First-principles data

Zn$_5$CdS$_4$Te$_2$ (No. 156) by r2SCAN => energy of formation -0.74 eV per atom
AlV$_6$Ge (No. 38) by PET-OMat-S (machine-learned potential) => energy of formation -0.21 eV per atom